{"formula": "ZnTe (F-43m) with a substitutional arsenic concentration of 1.1×10²¹ cm⁻³ (6.25% of the tellurium sublattice)", "case": "periodic doping, neutral charge state, lattice vectors held at pristine r2SCAN+rVV10 values, SOC off", "xc": "TASK on r2SCAN geometries", "remark": "not checked against measurements", "Fermi level below the valence band edge (undoped host with as many holes in rigid bands) [eV]": 0.258, "density of states at the Fermi level (undoped host with as many holes in rigid bands) [per eV per cm³]": 6.8e+21}
{"formula": "BAs (F-43m) with Ge on 6.25% of the As sites (2.3×10²¹ cm⁻³)", "case": "periodic array of neutral dopants, at the undoped r2SCAN lattice, no spin-orbit coupling", "xc": "HSE06 on r2SCAN geometries", "remark": "not checked against measurements", "Fermi level below the valence band edge (undoped host with as many holes in jellium) [eV]": 0.612}
{"formula": "BAs (F-43m) with a substitutional germanium concentration of 1.1×10²¹ cm⁻³ (3.12% of the arsenic sublattice)", "case": "periodic charge-neutral doping, pristine r2SCAN lattice constants, SOC not included", "xc": "LAK on r2SCAN geometries", "remark": "not checked against measurements", "Fermi level below the valence band edge (undoped host with as many holes in rigid bands) [eV]": 0.386, "density of states at the Fermi level (undoped host with as many holes in rigid bands) [per eV per cm³]": 4.8e+21}
{"formula": "InSb (F-43m) with C on 3.12% of the Sb sites (4.5×10²⁰ cm⁻³)", "case": "periodic array of neutral dopants, at the undoped r2SCAN+rVV10 lattice, no spin-orbit coupling", "xc": "r2SCAN", "remark": "not checked against measurements", "Fermi level below the valence band edge (undoped host with as many holes in jellium) [eV]": 0.199}
{"formula": "BAs (F-43m) with Be on 6.25% of the B sites (2.3×10²¹ cm⁻³)", "case": "periodic array of neutral dopants, at the undoped r2SCAN lattice, no spin-orbit coupling", "xc": "HSE06 on r2SCAN geometries", "remark": "not checked against measurements", "Fermi level below the valence band edge (undoped host with as many holes in jellium) [eV]": 0.612}
{"formula": "cubic BN (F-43m) with Be on 3.12% of the B sites (2.7×10²¹ cm⁻³)", "case": "periodic array of neutral dopants, at the undoped r2SCAN lattice, no spin-orbit coupling", "xc": "r2SCAN", "remark": "not checked against measurements", "Fermi level below the valence band edge (undoped host with as many holes in rigid bands) [eV]": 0.320, "density of states at the Fermi level (undoped host with as many holes in rigid bands) [per eV per cm³]": 1.3e+22}
{"formula": "c-Si (Fd-3m) containing 1.5×10²¹ Be atoms per cm³ on lattice sites (3.12 at.%)", "case": "periodic charge-neutral doping, pristine r2SCAN lattice constants, SOC not included", "xc": "HSE06 on r2SCAN geometries", "remark": "not checked against measurements", "Fermi level below the valence band edge (undoped host with as many holes in jellium) [eV]": 0.614}
{"formula": "AlAs:Cd (F-43m, N_Cd = 6.8×10²⁰ cm⁻³, 3.12% of Al sites)", "case": "periodic charge-neutral doping, pristine r2SCAN lattice constants, SOC not included", "xc": "r2SCAN", "remark": "not checked against measurements", "Fermi level below the valence band edge (undoped host with as many holes in jellium) [eV]": 0.143}
{"formula": "InAs:Mn (F-43m, N_Mn = 5.6×10²⁰ cm⁻³, 3.12% of In sites)", "case": "periodic doping, neutral charge state, lattice vectors held at pristine r2SCAN+rVV10 values, SOC off", "xc": "r2SCAN", "remark": "not checked against measurements", "Fermi level below the valence band edge (undoped host with as many holes in jellium) [eV]": 0.181}